Crystal  Space group  System  Functional  Remark  Result
thermal ALD of MoSi2 on Si-terminated hexagonal MoSi2(10-11) by sequential exposure to Mo(PF3)6, SiHCl3 and H2  -  doses: 10 Pa for 2 s then 100 Pa for 10 s then 100 Pa for 10 s, with 5 s purges  a mean-field microkinetic model on optB88-vdW//rev-vdW-DF2 (worse than guessing on published processes)  this model missed its lab check; some by-products' volatility is assumed; no growth of MoSi2; that may be false, as this functional puts deposition too far uphill; not yet steady  net growth per cycle (GPC) of Mo at 300 °C 0.00 atoms/nm²; net growth per cycle (GPC) of Si at 300 °C 0.00 atoms/nm²
NH2 adsorbed on α-cristobalite SiO2(101) with 4.9 Cl per nm²  -  coverage 0.61 per nm², intact  r2SCAN+rVV10  at best metastable, as a reacted form is lower in r2SCAN+rVV10  net Bader charge of the adsorbate -0.13 e; VL shift upon adsorption -0.44 eV; absolute net spin population of the adsorbate from Hirshfeld analysis 0.75 Bohr magnetons
bare Al(111)  -  C atom (in C5H7O2; bonded to O and 2 C; one of 2 alike) of the adsorbed product of the step Cu(acac)2 → Cu(acac)* + acac*, coverage 0.91 per nm²  r2SCAN ΔSCF on r2SCAN+rVV10 geometries  not checked against measurements; the product may have lower forms  shift in C 1s core ionisation energy (binding energy plus adsorbate-free surface work function) relative to carbon attached to 4 H in CH4 gas -1.03 eV; initial-state C 1s binding energy shift (vs. C bound to 4 H in gaseous CH4, work function of the adsorbate-free surface added) 4.15 eV; final-state (FS) term of the C 1s CLS (ref. C bound to 4 H in CH4 gas, adsorbate-free surface WF added) -5.18 eV
encounter complex of IrCl3 and (CH3)3CNH2 in the gas-phase protolysis yielding Ir((CH3)3CNH)Cl2 and HCl  -  triplet  ωB97M-V//ωB97X-D3(BJ)  not checked against measurements; strong spin-orbit coupling is left out  ΔH(298 K) relative to separated reactants -199.7 kJ/mol
Ge  Fd-3m, no. 227  Ag_Ge at the perfect screw dislocation, Burgers vector 1/2⟨110⟩, line along ⟨110⟩, core structure: glide set, reconstructed with a double period, one defect per 16.1 Å of line  r2SCAN  this method missed its lab check in Si; the clean dislocation would itself be charged  defect–dislocation interaction energy at defect charge q = -1, with attraction counted as positive 1.39 eV
β-Si3N4(0001) with 6.0 NH2 and 6.0 NH per nm²  -  band of the Si-N stretch of NH2 bonded to Hf and Si (4 modes per cell) at the reacting site after the step N-H* + Hf(OMe)4 → N-Hf(OMe)3* + MeOH, 1.5 nm² cell  PBEsol  not checked against measurements; the product may have lower forms; rough, from few k-points  sum of the two in-plane components of the infrared intensity per cell 510 km/mol
amorphous In-Ga-Zn oxide (In:Ga:Zn = 1:1:4)  -  O atom (bonded to 1 In, 1 Ga and 2 Zn; 3.58 Å from the defect) at an O vacancy (charge +2; the missing O was bonded to 1 Ga and 2 Zn; nearest metals Zn at 2.1 Å, Zn at 2.3 Å, Ga at 2.9 Å, Zn at 3.1 Å and Zn at 3.2 Å)  LAK on r2SCAN geometries  such values missed their lab check; a learned potential made the glass  ¹⁷O C_Q 2.80 MHz
Si–Si bond oxidation in SiHF2-SiH3 (Si cluster model) by aqueous ClO⁻  -  3 further explicit waters, etchant at 1 mol/L, multistep oxidation  LC-ωPBE-D3(BJ)/SMD//B3LYP-D4  this method missed its lab check  complexation free energy at 25 °C (reactant complex minus separated reactants) 28.8 kJ/mol; ΔG of the first intermediate (adduct) vs. separated reactants at 25 °C 17.7 kJ/mol; ΔG of the second intermediate vs. separated reactants (adduct, 25 °C) -10.8 kJ/mol; Gibbs energy of the third transition state relative to the separated reactants (Si-O forms, Si-Si breaks and O-Cl breaks, 25 °C) 30.2 kJ/mol; relative Gibbs energy of the post-reaction complex (25 °C, separated reactants as zero) -495.0 kJ/mol
W substituting for Ni at the Σ9 (221)[1-10] symmetric tilt grain boundary in CsCl-type NiAl  -  substituting on the most compressed Ni site, one solute atom per 0.74 nm²  r2SCAN  not checked against measurements  segregation energy E_seg (zero: solute substituting in bulk NiAl, negative: bound) 0.29 eV
bare Si0.5Ge0.5(100), with buckled dimers (p(2×2))  -  O atom (bonded to C, and to Si of the surface) of intact adsorbed CO2, coverage 0.82 per nm²  r2SCAN on r2SCAN+rVV10 geometries  one random arrangement of the alloy  Q_Bader of O (ground state) -1.32 e; Q_Bader of O (final state, incl. core-hole charge) -0.80 e; Bader electrons gained by the adsorbate upon core-hole creation (overestimates the charge transfer) 0.46
hydroxyl-covered α-Al2O3(0001) bearing 5.1 bridging and 5.1 terminal OH per nm²  -  C atom (bonded to H and 2 C) of intact adsorbed acetylacetone (enol), coverage 0.73 per nm²  PBEsol ΔSCF on r2SCAN+rVV10 geometries  not checked against measurements; a bond of the surface opens  C 1s core-level shift (CLS) referenced to the C with H and 2 C as bonded neighbors in an isolated Hacac molecule 0.63 eV
amorphous In-Ga-O with In:Ga = 1:1  -  O atom (neighbours Ga at 1.86 Å (which has 4 O), Ga at 1.95 Å (6 O), In at 2.09 Å (6 O); 2.39 Å from the defect) at interstitial H (charge -1; as H on metal; nearest metals Ga at 1.5 Å, In at 2.0 Å, In at 2.8 Å, Ga at 3.1 Å and In at 3.5 Å)  HSE06 ΔSCF on r2SCAN geometries  not checked against measurements; a learned potential made the glass; usually not the lowest form at this charge; without the cell's charged background, about 0.2 eV higher per unit of positive charge  E_B(O 1s) − ⟨E_B(O 1s, defect-free film)⟩ -0.68 eV
transition state for diffusion of O into the TiN(100) surface  -  the most weakly bound atom of an adsorbed layer of 5.6 O atoms/nm² (4 per cell), with the others left on the surface, between its most stable site on the surface and that up to 2.15 Å deep  rev-vdW-DF2  -  largest O-induced displacement of a host atom (all O atoms in the cell combined) 1.26 Å; total host strain energy E_strain from all O atoms in the cell 8.33 eV
cubic ZnSe  -  Au at the Zn position (Au_Zn), net spin 2 μB at charge +1 and 1 μB at charge 0  HISS  such values missed their lab check  vertical transition energy for radiative electron capture, initial charge state +1 2.43 eV; vertical absorption energy for exciting a valence band electron to the defect at charge +1 0.43 eV
CuAl  C2/m  N at a vacancy of Cu near Cu on Al's site, replacing one 2d Al atom, cell with β = 125°  RPBE  not checked against measurements; a lower pair with a displaced host atom isn't counted; probably only metastable against splitting into two defects  formation energy relative to the most stable N site in the extreme Cu-rich limit, where a native defect has zero formation energy 0.60 eV; formation energy relative to the most stable N site in the extreme Al-rich limit, where a native defect has zero formation energy 1.40 eV; formation energy relative to the most stable N site, at the midpoint of the chemical potential range 1.00 eV
Ti  P63/mmc, no. 194  migration of the Ar interstitial  r2SCAN+rVV10 on rescaled r2SCAN geometries  not checked against measurements  classical (001) in-plane migration barrier (no ZPE) 0.96 eV; activation energy for migration in the (001) plane including r2SCAN zero-point energy 0.94 eV
HfZrO4  Pc  C on O's site next to interstitial H, on the O site with 2 Hf + 1 Zr neighbours at a mean 2.11 Å, net spin 1 μB at charge 0 and 0 μB at charge -1, in a metastable form at charge -1  HISS  one charge is never the lowest (negative U); such barriers missed their lab check, and real ones can be far lower  classical e⁻ capture barrier (CCD curve crossing, q_initial = 0) 0.93 eV; Marcus barrier for electron capture in charge state 0 0.70 eV
a-InGaZnO4 (cooling rate 3 K/ps)  -  O atom (of those within 4 Å) whose 1s level changes most at an O vacancy (charge 0)  r2SCAN with a full core hole  such values missed their lab check; a learned potential made the glass; some sites may ionize in a larger cell; some sites include a lasting rearrangement of the glass  1σ width of the distribution of O K-edge absorption centroid shifts over 31 sites 0.21 eV; mean O K-edge XAS centroid shift for the 5 sites bonded to 1 In and 2 Ga, relative to the same atom in the defect-free structure 0.10 eV; ΔE_centroid(O K-edge), defect minus pristine at the same atom, mean of 6 sites bonded to 1 In, 1 Ga and 1 Zn -0.06 eV
CH4 adsorbed on Ir(211) precovered with 8.2 CH3 per nm²  -  1.09 nm² cell  RPBE//rev-vdW-DF2  the same calculation in rev-vdW-DF2 missed its lab check on clean surfaces  adsorption energy E_ads (negative = bound) 0.07 eV; adsorption energy difference from the bare surface (positive if weaker) -0.10 eV
intermediate of the gas-phase protolysis Pt(MeCp)(CH3)2I + HI → Pt(MeCp)(CH3)I2 + CH4  -  singlet, whose only reacting bonds are the old Pt-C and the new H-C  PW6B95-D3(BJ)//ωB97X-D3(BJ)  not checked against measurements  ΔH(298 K) relative to separated reactants 79.2 kJ/mol
interstitial C near the interface of SiO2 on 4H-SiC(11-20)  -  2.5 Å into the amorphous SiO2 from interface 2, bonded to 2 O + 1 Si at charge +2, bonded to 2 O + 1 Si at charge -2  HSE06  one site in one model; includes a wider rearrangement of the stack; its rebonding leaves an atom further out short of a bond; this method missed its lab check  ε(0/-1) − E_VBM, 4H-SiC 2.81 eV; 0/-1 ionization level below the CBM of 4H-SiC 0.32 eV; 0/-1 trap level above the valence band edge of amorphous SiO2 4.97 eV; separation between the amorphous SiO2 conduction-band edge and the 0/-1 trap level, E_C − E_t 2.50 eV; ε(-1/-2) − E_VBM, 4H-SiC 3.12 eV; -1/-2 ionization level below the CBM of 4H-SiC 0.01 eV
lutetium–tantalum neutral-atom pair in isolation  -  lowest electronic state found, relative to the separate atoms  scalar-relativistic PBE0  not checked against measurements  interaction energy at a separation of 0.9 Å 429.7 eV; interaction energy at a separation of 1 Å 254.1 eV
Si dangling bond (backed by three Si) with added H near the interface of SiO2 on Si0.75Ge0.25(001) strained to Si  -  0.8 Å into the Si0.75Ge0.25 from interface 2  r2SCAN  one site in one model; a lower structure may be missing; the same calculation in HSE06 missed its lab check  passivation reaction energy E_r (products minus reactants) using H2 molecules as the reference, with the Fermi level halfway between the Si0.75Ge0.25 band edges -1.04 eV
MoP  P-6m2  Au on P's site  RPBE on r2SCAN geometries  not checked against measurements  dissolution energy of Au with elemental bulk Au and P as reference states 3.34 eV
otherwise H-covered Si(110)  -  band of the Si-H stretch of SiH bonded to Ge and two Si (one mode per cell) beside the reacting site before the step SiH3CH3(g) → SiH2CH3* + H* (at two bonded surface atoms (bare Ge and bare Ge)), 1.3 nm² cell  PBEsol  not checked against measurements; rough, from few k-points  sum of the two in-plane components of the infrared intensity per cell 60 km/mol
P21/c HfO2 co-doped with 3.12% Y on the cation sublattice and 1.56% F on the anion sublattice  -  stress-free, one quasi-random Hf31YO63F cell  PBEsol  not checked against measurements  tr(ε_∞)/3 4.89
β-Ga2O3 (C2/m) with Y on 1.67% of the Ga sites (6.3×10²⁰ cm⁻³)  -  periodic array of neutral dopants, site beside 6 O, at the undoped r2SCAN lattice, no spin-orbit coupling  TASK on r2SCAN geometries  not checked against measurements  valence-band shift ΔE_v relative to the undoped crystal, aligned at the host cores -0.007 eV; spectral weight P_Km(k) of the valence band edge state 98 %; yttrium character of the valence band edge 0.2 %; CBM shift upon doping, with host-core alignment 0.060 eV; Bloch spectral weight of the CB edge 97 %; yttrium character of the conduction band edge 0.3 %
polar Pca2₁ Hf0.5Zr0.5O2 with cation-site fractions of 6.25% Y and 6.25% Ta  -  clamped to the polar phase's (001) plane at -2% biaxial strain, in its own lowest orientation, one quasi-random Hf14Zr14Y2Ta2O64 cell  r2SCAN+rVV10  -  effective coordination number around Ta 6.6; mean bond length around Ta 2.044 Å; effective coordination number around O 3.4; mean bond length around O 2.133 Å
α-GaN  -  Sc–Mn defect pair (Sc_Ga–Mn_Ga), charge 0, spin 2, about Cs symmetry, nucleus: Ga with 4 N at 1.94 to 1.95 Å, 3.13 Å from the atom with the most spin, mean of 2 alike  DD-PBE0 on HSE06 geometries  the isotropic part lacks core polarization  ⁶⁹Ga isotropic hyperfine coupling 15.0 MHz; b(⁶⁹Ga) (axial hf term, A∥ = a + 2b) 0.92 MHz
bare rutile GeO2(110)  -  etch step *Ge + *OH + HBr(g) → *Ge-Br + H2O(g) (HBr turning OH into H2O; once the site has reacted with 1 HBr), 1.07 nm² cell  HSE06-D3(BJ)//r2SCAN+rVV10  not checked against measurements; sensitive to the slab's thickness  adsorption energy of the pre-reaction complex (negative if exothermic) -0.62 eV; ΔE (separated reactants → separated products) 1.28 eV; energy of the separated products relative to the separated reactants for the best site found 0.51 eV; energy of the adsorbed products relative to the separated reactants -0.79 eV
amorphous indium gallium zinc oxide with an atomic ratio of In:Ga:Zn = 1:1:2  -  O atom (bonded to 1 In and 3 Zn; 3.68 Å from the defect) at an O vacancy with one H 2.1 Å away (charge -1; as H on metal; the missing O was bonded to 2 Ga and 1 Zn; the metals nearest to the vacant site are Ga at 1.4 Å, Ga at 1.4 Å, Zn at 2.1 Å, In at 3.1 Å and Zn at 3.1 Å)  r2SCAN  such values missed their lab check; a learned potential made the glass; metals trap two of the electrons, and in HSE06 such forms are almost never as stable as charge +1  ¹⁷O C_Q -3.17 MHz; asymmetry parameter η of the electric field gradient tensor 0.02
H_Pt defect 4.0 Å beneath the Si-terminated (011) surface of PtSi  -  axes b < a < c, H sits at the side of the vacancy, whose formation is included  rev-vdW-DF2  this method missed its lab check on pure metals  substitution energy E_sub, H on Pt site, μ_H = ½ μ(H2, gas), μ_Pt = μ(bulk Pt) 2.19 eV